Calculated properties

Within DFT-HSE06, Ca<sub>2</sub>AuO<sub>2</sub>Br (R-3m, no. 166) (remark: doubtful: it includes the strain energy of another functional's geometry) is found to have a formation enthalpy of -2.14 eV/atom.
Ti<sub>2</sub>VZn (P4/mmm, no. 123) was studied in rVV10, where its formation enthalpy equals -0.08 eV/atom.
Within AM05, NbMoN (P4/nmm, no. 129) is found to have a formation enthalpy of -0.87 eV/atom.
Within rMS-RPBEl, In<sub>3</sub>IrAu<sub>2</sub> (P4/mmm, no. 123) is found to have a formation enthalpy of -0.05 eV/atom.
Pb3O4 (P21/c) was studied in rVV10, where its formation enthalpy equals -1.11 eV/atom. Measurements on Pb3O4 (tetragonal, P42/mbc) find a formation enthalpy of -734.7 kJ/mol (298 K).
La<sub>2</sub>AgCuSi<sub>2</sub> (P-6m2, no. 187) was studied in DFT-PBEsol, where its formation enthalpy equals -0.59 eV/atom.
Within MACE-MPA-0 (machine-learned potential), Lu<sub>4</sub>Pt<sub>4</sub>AlGa (C2/m, no. 12) is found to have a formation enthalpy of -1.17 eV/atom.
Within DFT-PBEsol, Cd5HgS4Se2 (P-3m1) is found to have a formation enthalpy of -0.44 eV/atom.
Mg<sub>2</sub>Hg<sub>2</sub>SeTe<sub>3</sub> (P3m1, no. 156) was studied in DFT-HSE06, where its formation enthalpy equals -0.66 eV/atom.
Within rMS-RPBEl, RuPt<sub>2</sub>Zn (P4/mmm, no. 123) is found to have a formation enthalpy of -0.09 eV/atom.
Within optB88-vdW, Zr<sub>3</sub>S<sub>4</sub>Te<sub>2</sub> (P3m1, no. 156) (remark: doubtful: it includes the strain energy of another functional's geometry) is found to have a formation enthalpy of -1.48 eV/atom.
KCaIrH<sub>6</sub> (F-43m, no. 216) was studied in DFT-r2SCAN, where its formation enthalpy equals -0.60 eV/atom.